Task: estimate the r2SCAN meta-GGA result for monoclinic Gd2CaB10O19 (No. 5).
Answer: net spin moment 0.44 Bohr magnetons per atom

Task: estimate the r2SCAN meta-GGA result for tetragonal Fe3Ta2Sc (No. 123).
Answer: net spin moment 0.00 Bohr magnetons per atom

Task: estimate the r²SCAN+U+rVV10 result for TiCl3 (C2/c).
Answer: net spin moment 0.00 Bohr magnetons per atom

Q: What does r²SCAN+U give for tetragonal ZrMn2Ge4O12 (No. 125)?
A: The net spin moment is 0.00 Bohr magnetons per atom.

Q: What does r²SCAN+U give for monoclinic Co3GdBa4O12 (No. 8)?
A: The net spin moment is 0.35 Bohr magnetons per atom.

Q: What does r²SCAN+U give for Ba2LaUO6 (R-3)?
A: The net spin moment is 0.00 Bohr magnetons per atom.

Q: What does r2SCAN meta-GGA give for monoclinic Np2CeCa3N6 (No. 12)?
A: The net spin moment is 0.00 Bohr magnetons per atom.

Task: estimate the r²SCAN+U result for triclinic V3Li2O6 (No. 1).
Answer: net spin moment 0.00 Bohr magnetons per atom